DFT results

* the gas-phase ligand exchange Ni(acac)2 + Al(CH3)2Cl → Ni(acac)Cl + Al(acac)(CH3)2, acac: acetylacetonate: ωB97X-D3(BJ) length of the newly formed Ni–Cl bond in the first product 2.12 Å, Mayer's bond order for the new nickel-chlorine bond in the first-listed product 1.01, Hirshfeld atomic charge of nickel in product 1 0.41 e, length of the new aluminum–oxygen bond in the second reaction product 1.85 Å, Mayer bond order between the newly bonded Al and O atoms in the second product 1.34, Hirshfeld charge of the aluminum atom in the second product 0.50 e